Simulation summary

- TiBaTe3 in P6_3/mmc, no. 194: SevenNet-0 (machine-learned potential) elastic modulus C44 1.59 GPa, polycrystalline Poisson's ratio ν (Hill average) 0.446, longitudinal wave velocity of the polycrystalline aggregate 2.396 km/s, polycrystalline transverse sound velocity 0.751 km/s, θD^el 80.10 K